[DFT-PBEsol] ordered Hf0.5Ti0.5O2 (space group C2/m, #12), +3% biaxial strain in the (001) plane: energy relative to the unstrained cell = 24.64 meV/atom, mean in-plane stress, positive in tension = 9.539 GPa
[PET-OMAD-S (machine-learned potential)] intermetallic TiMo7 (space group C2/m, #12), -3% uniaxial strain along [001], other dimensions held: energy relative to the unstrained cell = 15.09 meV/atom, uniaxial stress, positive in tension = -11.10 GPa
[SevenNet-l3i5 (machine-learned potential)] intermetallic CoFe (space group P-6m2, #187), -1.5% biaxial strain in the (0001) plane, other dimensions held: energy relative to the unstrained cell = 10.35 meV/atom, mean in-plane stress, positive in tension = -11.24 GPa
[DFT-r2SCAN] Ga6AsSb5 (space group Cm), +1.5% shear strain between [001] and [010]: energy relative to the unstrained cell = 0.514 meV/atom, shear stress = 0.392 GPa
[PET-MAD-S 1.6 (machine-learned potential)] barium platinum gold arsenide Ba2PtAuAs2 (space group P-6m2, #187), -1.5% biaxial strain in the (11-20) plane: energy relative to the unstrained cell = 3.817 meV/atom, mean in-plane stress, positive in tension = -1.592 GPa
[rigid-ion Morse (force field)] Si2GeO6 (space group C222, #21), +2.4% biaxial strain in the (100) plane, other dimensions held: energy relative to the unstrained cell = 15.10 meV/atom, mean in-plane stress, positive in tension = 6.512 GPa
[PET-OMat-S (machine-learned potential)] GaAlAs2 (space group P3m1), -0.8% biaxial strain in the (0001) plane: energy relative to the unstrained cell = 1.446 meV/atom, mean in-plane stress, positive in tension = -1.239 GPa
[DFT-PBEsol] zinc-blende InAs (space group F-43m), +2% uniaxial strain along [111], other dimensions held: energy relative to the unstrained cell = 3.188 meV/atom, uniaxial stress, positive in tension = 1.990 GPa
[PET-OMat-S (machine-learned potential)] ordered YSc1.5Al0.5N3 (space group P3m1, #156), +1% biaxial strain in the (0001) plane: energy relative to the unstrained cell = 3.156 meV/atom, mean in-plane stress, positive in tension = 4.122 GPa
[DFT-PBEsol] Nb2AsP (space group Imm2), -1% biaxial strain in the (100) plane: energy relative to the unstrained cell = 3.422 meV/atom, mean in-plane stress, positive in tension = -3.170 GPa
[rigid-ion Morse (force field)] Al2ZnO4 spinel, +1.2% biaxial strain in the (001) plane: energy relative to the unstrained cell = 1.848 meV/atom, mean in-plane stress, positive in tension = 2.613 GPa
[DFT-PBEsol] Ge7Si5 (space group Cm, #8), -1.2% biaxial strain in the (001) plane: energy relative to the unstrained cell = 3.286 meV/atom, mean in-plane stress, positive in tension = -2.036 GPa
[SevenNet-0 (machine-learned potential)] α-VNaO3 (space group C2/c, #15), +1% biaxial strain in the (100) plane: energy relative to the unstrained cell = 0.526 meV/atom, mean in-plane stress, positive in tension = 0.546 GPa
[PET-MAD-S 1.6 (machine-learned potential)] ordered LiTa0.5Nb0.5O3 (space group R3, #146), +1.6% uniaxial strain along [11-20]: energy relative to the unstrained cell = 1.538 meV/atom, uniaxial stress, positive in tension = 2.879 GPa
[PET-OMAD-S (machine-learned potential)] cadmium aluminum oxide CdAl4O7 (space group C2/c, #15), -1.2% uniaxial strain along [100]: energy relative to the unstrained cell = 0.628 meV/atom, uniaxial stress, positive in tension = -1.380 GPa
[DFT-PBE] spinel In2ZnO4, +2% uniaxial strain along [111]: energy relative to the unstrained cell = 2.762 meV/atom, uniaxial stress, positive in tension = 3.530 GPa
[PET-OMat-S+D3(BJ) (machine-learned potential)] lanthanum lutetium oxide LaLuO3 (space group P2_1/m, #11), +1.2% biaxial strain in the (100) plane: energy relative to the unstrained cell = 2.903 meV/atom, mean in-plane stress, positive in tension = 2.683 GPa
[PET-MAD-S 1.6 (machine-learned potential)] indium gallium arsenide In5GaAs6 (space group Cm, #8), +4.5% shear strain between [001] and [010]: energy relative to the unstrained cell = 4.946 meV/atom, shear stress = 1.337 GPa
[PET-OMat-S (machine-learned potential)] palladium nickel silicide PdNi3Si4 (space group Pm, #6), -1.5% biaxial strain in the (001) plane: energy relative to the unstrained cell = 4.478 meV/atom, mean in-plane stress, positive in tension = -3.695 GPa
[DFT-PBEsol] rutile WO2 (space group P42/mnm), +1.2% biaxial strain in the (001) plane: energy relative to the unstrained cell = 6.517 meV/atom, mean in-plane stress, positive in tension = 8.182 GPa
[MACE-MPA-0 (machine-learned potential)] CuPt-ordered Ga2PAs (space group R3m), +1% biaxial strain in the (0001) plane: energy relative to the unstrained cell = 2.148 meV/atom, mean in-plane stress, positive in tension = 1.528 GPa
[MACE-MPA-0 (machine-learned potential)] ordered Mg0.5Cd0.5SnO3 (space group R3, #146), -1% biaxial strain in the (0001) plane: energy relative to the unstrained cell = 2.590 meV/atom, mean in-plane stress, positive in tension = -3.293 GPa
[MACE-MPA-0 (machine-learned potential)] TiSi2O6 (space group C2), +1% biaxial strain in the (100) plane, other dimensions held: energy relative to the unstrained cell = 0.747 meV/atom, mean in-plane stress, positive in tension = 0.763 GPa
[PET-OMat-S (machine-learned potential)] PtSi5C5Sn (space group P3m1), +2.4% uniaxial strain along [1-100]: energy relative to the unstrained cell = 6.225 meV/atom, uniaxial stress, positive in tension = 6.569 GPa
[PET-OMat-S (machine-learned potential)] intermetallic FePtNi (space group P3m1, #156), +1% biaxial strain in the (0001) plane: energy relative to the unstrained cell = 3.113 meV/atom, mean in-plane stress, positive in tension = 3.700 GPa
[r2SCAN+rVV10] AgO4I (space group I-42m, #121), +2% biaxial strain in the (001) plane: energy relative to the unstrained cell = 2.575 meV/atom, mean in-plane stress, positive in tension = 1.470 GPa
[DFT-PBEsol] KCsHCl (space group P4mm, #99), +2.4% uniaxial strain along [001], other dimensions held: energy relative to the unstrained cell = 0.914 meV/atom, uniaxial stress, positive in tension = 0.428 GPa
[DFT-PBE] ordered Cs0.5Rb0.5Cl4 (space group Pc, #7), +0.75% biaxial strain in the (100) plane: energy relative to the unstrained cell = -0.219 meV/atom, mean in-plane stress, positive in tension = 0.052 GPa
[DFT-PBE] B20 MnSi (space group P2_13, #198), -1.5% biaxial strain in the (001) plane, other dimensions held (remark: doubtful): energy relative to the unstrained cell = 9.135 meV/atom
[MACE-MPA-0 (machine-learned potential)] Ruddlesden–Popper Nb2SrLi2O7 (space group I4/mmm, #139), -3% biaxial strain in the (001) plane: energy relative to the unstrained cell = 21.60 meV/atom, mean in-plane stress, positive in tension = -9.546 GPa
[PET-OMat-S (machine-learned potential)] VN (space group P63/mmc), -0.5% biaxial strain in the (0001) plane: energy relative to the unstrained cell = 0.920 meV/atom, mean in-plane stress, positive in tension = -3.482 GPa
[PET-OMAD-S (machine-learned potential)] rutile-type IrO2, +2% uniaxial strain along [001], other dimensions held: energy relative to the unstrained cell = 8.155 meV/atom, uniaxial stress, positive in tension = 12.04 GPa